Computed values

hexagonal Ca3GaN3 (P6_3/m, no. 176), conduction electrons
functional: HSE06 + spin-orbit coupling
Seebeck coefficient at 900 K (doping 1e+18 per cm³): -472 μV/K
Seebeck coefficient at 900 K (doping 1e+19 per cm³): -278 μV/K
Seebeck coefficient at 900 K (doping 1e+20 per cm³): -112 μV/K

TeSO4 (Ima2), electrons
functional: r²SCAN + spin-orbit coupling
Seebeck coefficient at 900 K (doping 1e+18 per cm³): -735 μV/K
Seebeck coefficient at 900 K (doping 1e+19 per cm³): -537 μV/K
Seebeck coefficient at 900 K (doping 1e+20 per cm³): -339 μV/K
Seebeck coefficient at 900 K (doping 1e+21 per cm³): -147 μV/K

monoclinic MgCdSe2 (Cm, no. 8), p-type carriers
functional: r²SCAN + spin-orbit coupling
Seebeck coefficient at 900 K (doping 1e+18 per cm³): 713 μV/K
Seebeck coefficient at 900 K (doping 1e+19 per cm³): 515 μV/K
Seebeck coefficient at 900 K (doping 1e+20 per cm³): 320 μV/K
Seebeck coefficient at 900 K (doping 1e+21 per cm³): 146 μV/K

tetragonal CaPtSi3 (I4mm, no. 107), p-type carriers
functional: r²SCAN + spin-orbit coupling
remark: The undoped crystal's own electrons and holes change the coefficient by 10 μV/K or more up to 10²¹ per cm³ at 300 K, up to 10²¹ at 600 K and up to 10²¹ at 900 K, and the second set's often at heavier doping and lower temperature too. Those values, of which some even have their sign reversed, hang on the overlap, and on giving electrons and holes the same relaxation time
Seebeck coefficient at 900 K (doping 1e+18 per cm³): -4 μV/K
Seebeck coefficient at 900 K (doping 1e+19 per cm³): -4 μV/K
Seebeck coefficient at 900 K (doping 1e+20 per cm³): -4 μV/K
Seebeck coefficient at 900 K (doping 1e+21 per cm³): -3 μV/K

In2S5 (Cc), holes
functional: r²SCAN + spin-orbit coupling
Seebeck coefficient at 900 K (doping 1e+18 per cm³): 750 μV/K
Seebeck coefficient at 900 K (doping 1e+19 per cm³): 554 μV/K
Seebeck coefficient at 900 K (doping 1e+20 per cm³): 356 μV/K
Seebeck coefficient at 900 K (doping 1e+21 per cm³): 156 μV/K

tetragonal MgTiNi2Sb2 (I-42d, no. 122), p-type carriers
functional: r²SCAN + spin-orbit coupling
remark: The undoped crystal's own electrons and holes change the coefficient by 10 μV/K or more up to 10¹⁹ per cm³ at 600 K and up to 10²⁰ at 900 K, and the second set's often at heavier doping and lower temperature too. Those values hang on the gap, and on giving electrons and holes the same relaxation time. HSE06 gives these bands a gap of 0.54 eV
Seebeck coefficient at 900 K (doping 1e+18 per cm³): 92 μV/K
Seebeck coefficient at 900 K (doping 1e+19 per cm³): 170 μV/K
Seebeck coefficient at 900 K (doping 1e+20 per cm³): 315 μV/K
Seebeck coefficient at 900 K (doping 1e+21 per cm³): 167 μV/K

Ba2ZnBi2 (Ibam), electrons
functional: r²SCAN + spin-orbit coupling
remark: The undoped crystal's own electrons and holes change the coefficient by 10 μV/K or more up to 10²⁰ per cm³ at 300 K, up to 10²⁰ at 600 K and up to 10²¹ at 900 K, and the second set's often at heavier doping and lower temperature too. Those values, of which some even have their sign reversed, hang on the overlap, and on giving electrons and holes the same relaxation time. r2SCAN can close a real gap. HSE06 gives these bands no gap
Seebeck coefficient at 900 K (doping 1e+18 per cm³): 17 μV/K
Seebeck coefficient at 900 K (doping 1e+19 per cm³): 14 μV/K
Seebeck coefficient at 900 K (doping 1e+20 per cm³): -21 μV/K
Seebeck coefficient at 900 K (doping 1e+21 per cm³): -103 μV/K

orthorhombic Ga5P3Se3 (Pmm2, no. 25), conduction electrons
functional: HSE06 + spin-orbit coupling
Seebeck coefficient at 900 K (doping 1e+18 per cm³): -567 μV/K
Seebeck coefficient at 900 K (doping 1e+19 per cm³): -376 μV/K
Seebeck coefficient at 900 K (doping 1e+20 per cm³): -223 μV/K
Seebeck coefficient at 900 K (doping 1e+21 per cm³): -114 μV/K

tetragonal Sr4CaO5 (I4/m, no. 87), p-type carriers
functional: HSE06 + spin-orbit coupling
Seebeck coefficient at 900 K (doping 1e+18 per cm³): 878 μV/K
Seebeck coefficient at 900 K (doping 1e+19 per cm³): 680 μV/K
Seebeck coefficient at 900 K (doping 1e+20 per cm³): 482 μV/K
Seebeck coefficient at 900 K (doping 1e+21 per cm³): 288 μV/K

stannite copper cadmium germanium sulfide, conduction electrons
functional: r²SCAN + spin-orbit coupling
remark: The undoped crystal's own electrons and holes change the coefficient by 10 μV/K or more up to 10¹⁸ per cm³ at 900 K, and the second set's often at heavier doping and lower temperature too. Those values hang on the gap, and on giving electrons and holes the same relaxation time. r2SCAN usually makes a gap too narrow. HSE06 gives these bands a gap of 1.60 eV
Seebeck coefficient at 900 K (doping 1e+18 per cm³): -350 μV/K
Seebeck coefficient at 900 K (doping 1e+19 per cm³): -226 μV/K
Seebeck coefficient at 900 K (doping 1e+20 per cm³): -108 μV/K

monoclinic Si2Te3S (Cm, no. 8), conduction electrons
functional: r²SCAN + spin-orbit coupling
remark: The undoped crystal's own electrons and holes change the coefficient by 10 μV/K or more up to 10¹⁸ per cm³ at 900 K, and the second set's often at heavier doping and lower temperature too. Those values hang on the gap, and on giving electrons and holes the same relaxation time. r2SCAN usually makes a gap too narrow. HSE06 gives these bands a gap of 1.38 eV
Seebeck coefficient at 900 K (doping 1e+18 per cm³): -478 μV/K
Seebeck coefficient at 900 K (doping 1e+19 per cm³): -370 μV/K
Seebeck coefficient at 900 K (doping 1e+20 per cm³): -186 μV/K
Seebeck coefficient at 900 K (doping 1e+21 per cm³): -68 μV/K

monoclinic Ba2GeO4 (dibarium germanate) (P2_1/c, no. 14), p-type carriers
functional: r²SCAN + spin-orbit coupling
Seebeck coefficient at 900 K (doping 1e+18 per cm³): 826 μV/K
Seebeck coefficient at 900 K (doping 1e+19 per cm³): 628 μV/K
Seebeck coefficient at 900 K (doping 1e+20 per cm³): 430 μV/K
Seebeck coefficient at 900 K (doping 1e+21 per cm³): 237 μV/K

Ca3Ga4O9 (Cmm2), electrons
functional: HSE06 + spin-orbit coupling
Seebeck coefficient at 900 K (doping 1e+18 per cm³): -514 μV/K
Seebeck coefficient at 900 K (doping 1e+19 per cm³): -317 μV/K
Seebeck coefficient at 900 K (doping 1e+20 per cm³): -139 μV/K

Zr2O(AsO4)2 (C2/m), holes
functional: HSE06 + spin-orbit coupling
Seebeck coefficient at 900 K (doping 1e+18 per cm³): 812 μV/K
Seebeck coefficient at 900 K (doping 1e+19 per cm³): 614 μV/K
Seebeck coefficient at 900 K (doping 1e+20 per cm³): 416 μV/K
Seebeck coefficient at 900 K (doping 1e+21 per cm³): 219 μV/K

Ag2GaAlS4 (I-4), electrons
functional: r²SCAN + spin-orbit coupling
Seebeck coefficient at 900 K (doping 1e+18 per cm³): -446 μV/K
Seebeck coefficient at 900 K (doping 1e+19 per cm³): -253 μV/K
Seebeck coefficient at 900 K (doping 1e+20 per cm³): -97 μV/K

orthorhombic Zn2PdO4 (Imma, no. 74), conduction electrons
functional: r²SCAN + spin-orbit coupling
remark: The undoped crystal's own electrons and holes change the coefficient by 10 μV/K or more up to 10¹⁸ per cm³ at 300 K, up to 10¹⁹ at 600 K and up to 10²⁰ at 900 K, and the second set's often at heavier doping and lower temperature too. Those values hang on the gap, and on giving electrons and holes the same relaxation time. r2SCAN usually makes a gap too narrow. HSE06 gives these bands a gap of 1.53 eV
Seebeck coefficient at 900 K (doping 1e+18 per cm³): -133 μV/K
Seebeck coefficient at 900 K (doping 1e+19 per cm³): -155 μV/K
Seebeck coefficient at 900 K (doping 1e+20 per cm³): -254 μV/K
Seebeck coefficient at 900 K (doping 1e+21 per cm³): -160 μV/K

orthorhombic CsNa2BO3 (Pmmn, no. 59), p-type carriers
functional: HSE06 + spin-orbit coupling
Seebeck coefficient at 900 K (doping 1e+18 per cm³): 827 μV/K
Seebeck coefficient at 900 K (doping 1e+19 per cm³): 628 μV/K
Seebeck coefficient at 900 K (doping 1e+20 per cm³): 430 μV/K
Seebeck coefficient at 900 K (doping 1e+21 per cm³): 230 μV/K

rhombohedral Bi2GeTe4 (R-3m, no. 166), conduction electrons
functional: r²SCAN + spin-orbit coupling
remark: The undoped crystal's own electrons and holes change the coefficient by 10 μV/K or more up to 10¹⁸ per cm³ at 300 K, up to 10¹⁹ at 600 K and up to 10²⁰ at 900 K, and the second set's often at heavier doping and lower temperature too. Those values, of which some even have their sign reversed, hang on the gap, and on giving electrons and holes the same relaxation time. r2SCAN usually makes a gap too narrow. HSE06 gives these bands a gap of 0.07 eV
Seebeck coefficient at 900 K (doping 1e+18 per cm³): 61 μV/K
Seebeck coefficient at 900 K (doping 1e+19 per cm³): 39 μV/K
Seebeck coefficient at 900 K (doping 1e+20 per cm³): -103 μV/K

MgCN2 (R-3m), electrons
functional: r²SCAN + spin-orbit coupling
Seebeck coefficient at 900 K (doping 1e+18 per cm³): -739 μV/K
Seebeck coefficient at 900 K (doping 1e+19 per cm³): -541 μV/K
Seebeck coefficient at 900 K (doping 1e+20 per cm³): -344 μV/K
Seebeck coefficient at 900 K (doping 1e+21 per cm³): -160 μV/K

rhombohedral Ba2CuO2Cl (R-3m, no. 166), conduction electrons
functional: r²SCAN + spin-orbit coupling
Seebeck coefficient at 900 K (doping 1e+18 per cm³): -755 μV/K
Seebeck coefficient at 900 K (doping 1e+19 per cm³): -557 μV/K
Seebeck coefficient at 900 K (doping 1e+20 per cm³): -358 μV/K
Seebeck coefficient at 900 K (doping 1e+21 per cm³): -163 μV/K

inverse spinel magnesium gallium oxide (Imma, no. 74), conduction electrons
functional: r²SCAN + spin-orbit coupling
Seebeck coefficient at 900 K (doping 1e+18 per cm³): -477 μV/K
Seebeck coefficient at 900 K (doping 1e+19 per cm³): -282 μV/K
Seebeck coefficient at 900 K (doping 1e+20 per cm³): -114 μV/K

tetragonal Zr3Pd4Bi2Sb2 (I-42m, no. 121), conduction electrons
functional: HSE06 + spin-orbit coupling
Seebeck coefficient at 900 K (doping 1e+18 per cm³): -158 μV/K
Seebeck coefficient at 900 K (doping 1e+19 per cm³): -358 μV/K
Seebeck coefficient at 900 K (doping 1e+20 per cm³): -242 μV/K
Seebeck coefficient at 900 K (doping 1e+21 per cm³): -128 μV/K

triclinic Ba3SrCa2W2O12 (P1, no. 1), p-type carriers
functional: HSE06 + spin-orbit coupling
Seebeck coefficient at 900 K (doping 1e+18 per cm³): 857 μV/K
Seebeck coefficient at 900 K (doping 1e+19 per cm³): 658 μV/K
Seebeck coefficient at 900 K (doping 1e+20 per cm³): 460 μV/K
Seebeck coefficient at 900 K (doping 1e+21 per cm³): 263 μV/K

Ag3Sc3ZrS8 (R-3m), holes
functional: HSE06 + spin-orbit coupling
Seebeck coefficient at 900 K (doping 1e+18 per cm³): 744 μV/K
Seebeck coefficient at 900 K (doping 1e+19 per cm³): 545 μV/K
Seebeck coefficient at 900 K (doping 1e+20 per cm³): 347 μV/K
Seebeck coefficient at 900 K (doping 1e+21 per cm³): 152 μV/K

Ag3PS4 (P-43n), electrons
functional: r²SCAN + spin-orbit coupling
Seebeck coefficient at 900 K (doping 1e+18 per cm³): -458 μV/K
Seebeck coefficient at 900 K (doping 1e+19 per cm³): -267 μV/K
Seebeck coefficient at 900 K (doping 1e+20 per cm³): -114 μV/K

rhombohedral InGaO2 (R-3m, no. 166), conduction electrons
functional: HSE06 + spin-orbit coupling
Seebeck coefficient at 900 K (doping 1e+18 per cm³): 65 μV/K
Seebeck coefficient at 900 K (doping 1e+19 per cm³): 53 μV/K
Seebeck coefficient at 900 K (doping 1e+20 per cm³): -91 μV/K
Seebeck coefficient at 900 K (doping 1e+21 per cm³): -106 μV/K

SnP4 (P21/c), electrons
functional: r²SCAN + spin-orbit coupling
remark: The undoped crystal's own electrons and holes change the coefficient by 10 μV/K or more up to 10²¹ per cm³ at 300 K, up to 10²¹ at 600 K and up to 10²¹ at 900 K, and the second set's often at heavier doping and lower temperature too. Those values hang on the overlap, and on giving electrons and holes the same relaxation time. r2SCAN can close a real gap. HSE06 gives these bands no gap
Seebeck coefficient at 900 K (doping 1e+18 per cm³): -7 μV/K
Seebeck coefficient at 900 K (doping 1e+19 per cm³): -7 μV/K
Seebeck coefficient at 900 K (doping 1e+20 per cm³): -15 μV/K
Seebeck coefficient at 900 K (doping 1e+21 per cm³): -59 μV/K

cubic perovskite neodymium aluminum oxide, p-type carriers
functional: r²SCAN + spin-orbit coupling
Seebeck coefficient at 900 K (doping 1e+18 per cm³): 805 μV/K
Seebeck coefficient at 900 K (doping 1e+19 per cm³): 607 μV/K
Seebeck coefficient at 900 K (doping 1e+20 per cm³): 410 μV/K
Seebeck coefficient at 900 K (doping 1e+21 per cm³): 222 μV/K

Sr2Mg2P3 (C2/m), holes
functional: HSE06 + spin-orbit coupling
Seebeck coefficient at 900 K (doping 1e+18 per cm³): 597 μV/K
Seebeck coefficient at 900 K (doping 1e+19 per cm³): 429 μV/K
Seebeck coefficient at 900 K (doping 1e+20 per cm³): 233 μV/K
Seebeck coefficient at 900 K (doping 1e+21 per cm³): 46 μV/K

monoclinic Pb(SeO3)2 (P2_1/c, no. 14), p-type carriers
functional: HSE06 + spin-orbit coupling
Seebeck coefficient at 900 K (doping 1e+18 per cm³): 741 μV/K
Seebeck coefficient at 900 K (doping 1e+19 per cm³): 543 μV/K
Seebeck coefficient at 900 K (doping 1e+20 per cm³): 346 μV/K
Seebeck coefficient at 900 K (doping 1e+21 per cm³): 158 μV/K

ZnS2O7 (P-1), electrons
functional: r²SCAN + spin-orbit coupling
Seebeck coefficient at 900 K (doping 1e+18 per cm³): -562 μV/K
Seebeck coefficient at 900 K (doping 1e+19 per cm³): -365 μV/K
Seebeck coefficient at 900 K (doping 1e+20 per cm³): -179 μV/K

rhombohedral BaPbF6 (barium hexafluoroplumbate(IV)) (R-3, no. 148), conduction electrons
functional: HSE06 + spin-orbit coupling
Seebeck coefficient at 900 K (doping 1e+18 per cm³): -608 μV/K
Seebeck coefficient at 900 K (doping 1e+19 per cm³): -411 μV/K
Seebeck coefficient at 900 K (doping 1e+20 per cm³): -220 μV/K
Seebeck coefficient at 900 K (doping 1e+21 per cm³): -71 μV/K